formula & symmetry & system & method & IP [eV] \\
\hline
ZnInAsSe & R3m & (11-20) surface & r2SCAN+rVV10 & 5.41 \\